DFT results

We ran RPBE ΔSCF on r2SCAN+rVV10 geometries on a surface Ir atom (bonded to H and 9 Ir, and to Si of the adsorbate; 1.1 Å below the adsorbate-free surface's top heavy atom; one of 4 alike) beside reacted Si2H6 (split into HOSi (with O from the slab, on Ir), 4 × H (on Ir) and SiH (on Ir and O)) on Ir(111) surface with a 1/4 ML (2×2) oxygen overlayer in fcc hollow sites (coverage 0.98 per nm²) (remark: its lab check passed, but had no case like this; other products may be lower) and found that its binding energy Eb of the iridium 4f7/2 level with respect to the Fermi energy after calibration to one experimental line is 60.71 eV and its Ir 4f7/2 core-level shift with respect to the substrate line is -0.10 eV.